Calculations on the ligand transfer F* + TiCl4 → Cl* + TiFCl3, which hands Cl to a top Al atom (originally bonded to 5 F; already with 2 Cl in place of as many F) on 5-coordinate surface site on α-AlF3(01-12) (1.92 nm² surface cell) with RPBE//r²SCAN+rVV10 (remark: not checked against measurements; other bonds change too; the ligand ends on another atom) yield a net reaction energy including product desorption, relative to the separated reactants of -0.06 eV. Calculations on Al on Hf's site next to Si on Hf's site in HfO2 (Pca21) (charge -1, C1 symmetry, local vibrational mode: the highest of 3, mainly a stretch of O-Si) with RPBE at r²SCAN's lattice (remark: its lab check passed, but had no case like this) yield an ω_harm of 887 cm⁻¹. With CCSD(T)//ωB97X-D3(BJ), we obtain for the gas-phase formation of HfH2I2 and SiH3I from HfHI3 and SiH4 via ligand exchange (remark: not checked against measurements) a ΔrH(298 K) of 131.4 kJ/mol. With r²SCAN on HSE06 geometries, we obtain for C on B's site next to a vacancy of B in BN (F-43m) (charge -1, spin 1/2, about Cs symmetry, nucleus: N with 3 B at 1.47 to 1.48 Å, 2.75 Å from the atom with the most spin, mean of 2 alike) (remark: in a test radical the isotropic part was over 25% off the all-electron value) a ¹⁴N isotropic hyperfine coupling constant of 13.3 MHz and a ¹⁴N dipolar HFCC A_dip (A∥ = A_iso + 2A_dip) of 5.71 MHz. With transition-state theory with Eckart tunneling on PW6B95-D3(BJ)//ωB97X-D3(BJ), we obtain for the gas-phase reaction Ga(C2H5)(OH)2 + H2O → Ga(OH)3 + C2H6 (remark: the same calculation in ωB97M-V missed its lab check on rates) a log₁₀ of the second-order rate constant (cm³ molecule⁻¹ s⁻¹) in the infinite-pressure limit at 100 °C of -23.3, a log₁₀ of the second-order rate constant (cm³ molecule⁻¹ s⁻¹) in the infinite-pressure limit at 200 °C of -21.3, a log₁₀ of the second-order rate constant (cm³ molecule⁻¹ s⁻¹) in the infinite-pressure limit at 300 °C of -19.9 and a log₁₀ of the second-order rate constant (cm³ molecule⁻¹ s⁻¹) in the infinite-pressure limit at 400 °C of -18.9. Calculations on one impact of a neutral 25 eV Xe atom on Si(100)-(2×1), with one F on each dimer atom (incident along the normal, on a line that passes 1.31 Å from Si 2.5 Å below the top and 0.63 Å from Si 3.9 Å below the top, slab at 0 K) with r²SCAN molecular dynamics (remark: one trajectory, not a mean) yield a total kinetic energy of the atoms remaining at the end of the 702 fs trajectory of 2.68 eV, a change in potential energy ΔU at the end of the trajectory, t = 702 fs of 14.48 eV and a final energy loss to the surrounding solid through damping after 702 fs of 8.02 eV. With harmonic transition-state theory on r²SCAN+rVV10//rev-vdW-DF2, we obtain for the surface reaction BH3* → BH2* + H* over Rh(211) in the presence of 1.7 adsorbed acac groups per nm² (1.78 nm² cell, acac: acetylacetonate) (remark: the same calculation in rev-vdW-DF2 missed its lab check on clean surfaces' barriers; an adsorbed state may be short-lived; the slab's lower magnetic state isn't used) a log10 of the reverse rate constant in s⁻¹ at 300 °C, per site at unit coverages of 7.8. With r²SCAN, we obtain for the Sc_{Al}–N_{i} complex in aluminum nitride (AlN) (defect charge of -1) an average partial charge from Bader analysis of 2 aluminum atoms 2.9 Å away from the defect center of 2.40 e, an average partial charge from Bader analysis of 2 nitrogen atoms 3.1 Å away from the defect center of -2.38 e, an atoms-in-molecules (AIM) charge of one nitrogen atom 3.5 Å from the defect's center of -2.39 e, an atoms-in-molecules (AIM) charge of one aluminum atom 3.6 Å from the defect's center of 2.40 e, an atoms-in-molecules (AIM) charge of one aluminum atom 3.8 Å from the defect's center of 2.40 e and an average partial charge from Bader analysis of 2 nitrogen atoms 3.9 Å away from the defect center of -2.40 e. With PBE0-D3(BJ)//ωB97X-D3(BJ), we obtain for the product complex of the gas-phase ligand exchange PtH2(CH3)Cp + AlH3 → PtH3Cp + AlH2(CH3) (spin singlet) (remark: not checked against measurements) an enthalpy relative to the separated reactants at 298 K of -125.2 kJ/mol. With GGA-PBEsol, we obtain for Zn/Ta co-substituted anatase TiO2 with 1 Zn and 2 Ta on the Ti sublattice per 16 f.u. (lowest-energy configuration found, relaxed to zero stress, space group P-4m2, parent anatase axes with a ≤ b, single domain at 0 K and constant strain) (remark: the same calculation in r2SCAN+rVV10 missed its lab check) a dielectric constant along b between fields of ±1 MV/cm of 60.8, an induced polarization ΔP along b at E = 1 MV/cm of 5.29 μC cm⁻² and a b-axis energy storage density (ESD) at 1 MV/cm of 2.61 J/cm³. With HISS, we obtain for an O-vacancy complex with 2 N in place of 2 neighboring O, near the interface between amorphous HfO2 and the amorphous In2O3 beneath it (5.4 Å deep in a-HfO2, measured from interface 1) (remark: one site in one model; shallow levels aren't counted; involves a charge at which two N have bonded as N2 or its anion; the defect moves or rebonds away from this site; includes a wider rearrangement of the stack) a thermodynamically stable charge state with EF at the valence band maximum of amorphous In2O3 of 6 e and an equilibrium defect charge in the n-type limit, EF = EC of amorphous In2O3 of 4 e. With ωB97M-V//r²SCAN+rVV10, we obtain for C2H6 on rutile TiO2(110) with a chlorinated surface of 2.6 terminal and 2.6 bridging Cl per nm² (molecularly adsorbed at 0.87 per nm²) (remark: not checked against measurements; depends on the slab's thickness) an energy of adsorption, negative when adsorption is favorable of -0.55 eV. With one-shot HSE06 on r²SCAN+rVV10 orbitals and geometries, we obtain for a free-standing (101) film of 6 cation layers cut from anatase (I41/amd) TiO2 (2×1 cell, bare, doped with 2 La for Ti and 1 O vacancy per 39 Å² cell, dopants in the second cation layer) (remark: not checked against measurements) a solution energy (taking up hexagonal La2O3 and giving off rutile TiO2) of 0.488 eV per La. With ωB97M-V/SMD//B3LYP-D4, we obtain for H3PO4/H3O⁺ etching of the Si–O bond of Si(OH)2–O in the cyclic cluster Si(OH)2O(SiH2O)2 modelling strained SiO2, in aqueous solution (3 more waters included explicitly, 1 mol dm⁻³ etchant with its components already associated, proceeds associatively) (remark: this method missed its lab check) a reactant complex (RC) electronic energy relative to infinitely separated reactants of -45.3 kJ/mol, a relative electronic energy of TS1 (Si–O bond forming, separated reactants = 0) of -15.8 kJ/mol, an electronic energy of INT1 (adduct) relative to the isolated reactants of -27.5 kJ/mol, an electronic energy of the transition state involving 2 hydrogen transfers (TS2) referenced to the infinitely separated reactants of -2.7 kJ/mol, a relative electronic energy of the second intermediate (adduct, separated reactants set to zero) of -25.8 kJ/mol and a TS3 ΔEel vs. isolated reactants (Si-O breaking, 2 H transfers) of 5.5 kJ/mol. Calculations on HCO adsorbed on Ru(0001) precovered with 1.3 hfac per nm² (1.59 nm² cell, hfac: hexafluoroacetylacetonate) with optB88-vdW//rev-vdW-DF2 (remark: the same calculation in rev-vdW-DF2 missed its lab check on clean surfaces; an adsorbed state may be short-lived; the clean surface's cell may differ in width) yield an E_ads − E_ads(clean surface), positive if weaker of -0.07 eV. With HSE, we obtain for an O atom (bonded to 1 Zn at 1.90 Å and 2 In at 1.99 to 2.08 Å; 2.9 Å from the defect's centre; 1.5 Å into the amorphous In3GaZn2O8 from the interface) at an O vacancy with added 2 H (charge +4; 2.3 Å into the amorphous In3GaZn2O8 from the interface) in a stack of amorphous Al2O3 on amorphous In3GaZn2O8 (remark: one small model of the interface; includes a wider rearrangement of the stack; an unsure alignment; the passivant doesn't stay bonded at the defect; the defect has rebonded away from its first site) an IAO partial charge on O in the ground state of -0.99 e. With r²SCAN+rVV10, we obtain for the reaction O-H* + InMe3 → O-InMe2* + CH4 (first ligand exchange) on hydroxylated rutile SnO2(110) with 4.7 on-top OH and 4.7 bridging OH per square nanometre (1.29 nm² surface cell) (remark: other bonds change too; sensitive to the slab's thickness) a zero-point energy correction to the activation energy from the adsorbed state of -0.06 eV, a ZPE correction to the apparent activation barrier, measured from the separated reactants of -0.03 eV and a zero-point energy correction to the reaction energy from the separated reactants to the separated products of 0.04 eV. With LAK ΔSCF on r²SCAN geometries, we obtain for an O atom (neighbours Zn at 1.89 Å (which has 3 O), Ga at 1.94 Å (5 O), Zn at 2.09 Å (4 O), In at 2.17 Å (6 O); 2.84 Å from the defect) at an O vacancy holding one H (charge +1; as H on metal; the missing O was bonded to 3 In and 1 Zn; nearest metals In at 2.2 Å, In at 2.3 Å, Zn at 2.5 Å, In at 2.6 Å and Ga at 3.3 Å) in a-InGaZnO (In:Ga:Zn = 4:1:1) (remark: not checked against measurements; a learned potential made the glass; without the cell's charged background, about 0.2 eV higher per unit of positive charge) an O 1s chemical shift in binding energy, referenced to the average of all O sites in the defect-free film of 0.56 eV. Calculations on an O atom (neighbours Ga at 1.87 Å (which has 4 O), Ga at 1.87 Å (4 O), Zn at 1.97 Å (4 O); 2.53 Å from the defect) at an O vacancy (charge 0; the missing O was bonded to 2 Ga and 1 Zn; nearest metals Ga at 1.4 Å, Ga at 1.6 Å, Zn at 2.3 Å, Ga at 2.8 Å and Ga at 3.2 Å) in a-Ga-Zn-O (cation ratio Ga:Zn = 5:1) with r²SCAN (remark: not checked against measurements; a learned potential made the glass; with the core hole its sign may differ) yield an O 1s BE shift (initial state only) vs. mean O BE of the defect-free film of 0.50 eV and an initial-state ΔBE(O 1s) vs. the same atom without the defect of 0.49 eV. Calculations on an O atom (bonded to 2 In and 1 Ga; 2.93 Å from the defect) at interstitial H (charge +1; as a hydroxyl; nearest metals Ga at 2.3 Å, Ga at 2.4 Å, Ga at 2.7 Å, Ga at 2.8 Å and In at 2.9 Å) in amorphous In-Ga oxide (In:Ga = 1:1) with LAK on r²SCAN geometries (remark: such values missed their lab check; a learned potential made the glass) yield a ¹⁷O QCC (C_Q) of 5.44 MHz. With DFT-LDA, we obtain for perovskite SrZrO3 with 1 Ga for Zr and 1 F for O in 8 formula units (lowest arrangement found, stress-free, space group P1, pseudocubic axes a ≤ b ≤ c, single domain at 0 K and fixed strain) (remark: the same calculation in r2SCAN+rVV10 missed its lab check; the cell is polar, so this may be a frozen ferroelectric's response) a lowest principal value of the static dielectric constant κ of 25.7, an intermediate principal static dielectric constant of 28.0 and a static relative permittivity εr (maximum principal value) of 36.8. With RPBE//rev-vdW-DF2, we obtain for the reaction Ni(CH3CH(CH2)CH3)Cl* → NiCl* + CH3CH(CH2)CH3* on Al-terminated Ni2Al3(10-11) a barrier height from the adsorbed reactant to the transition state of 0.17 eV. With r²SCAN, we obtain for vacancy-mediated migration of Y in pentatitanium trisilicide (Ti5Si3) (P63/mcm) (Ti-site substitutional–vacancy pair, vacancy also on the Ti site) (remark: not checked against measurements; an upper bound; activation energies built on it missed their lab check) a migration energy along [001] of 2.91 eV, an upper-bound activation energy for migration in three dimensions of 4.27 eV and a highest saddle-point energy for solute jumps, relative to the most stable solute–vacancy pair of 1.63 eV. With r²SCAN, we obtain for BAs (F-43m) at 3.12% Be occupancy of the B site (1.1×10²¹ Be atoms per cm³) (periodic dopants in the neutral charge state, lattice vectors of the r2SCAN-relaxed undoped host, spin-orbit effects omitted) (remark: not checked against measurements) a rigid-band EV − EF of the undoped host at the same hole density of 0.391 eV and a g(EF) of the undoped host in the rigid-band model at equal hole concentration of 4.7e+21 per eV per cm³.